First-principles data

r2SCAN gives Mg3La on 3C-SiC(110) an interfacial energy σ of 1.65 J/m2. r2SCAN gives the CuAl<sub>2</sub>–AlAs (001) interface an interfacial energy σ of 0.99 J/m2. r2SCAN predicts that the NiSi–Si (001) interface, with La segregation has an interfacial energy σ of 0.94 J/m2. r2SCAN gives HfAl3 on AlAs(110) an interfacial energy σ of 1.41 J/m2.